DFT results

We ran HISS on an O vacancy near the interface of orthorhombic Hf0.5Zr0.5O2(100) on amorphous SiO2 (at a depth of 3.0 Å in amorphous SiO2 from interface 1, 2-fold coordinated by Si) (remark: one site in one model; a metastable level in HSE06; the same calculation in HSE06 missed its lab check) and found that its transition level above valence band of orthorhombic Hf0.5Zr0.5O2 (+2/+1) is 3.49 eV and its transition level above valence band of orthorhombic Hf0.5Zr0.5O2 (+1/0) is 2.50 eV.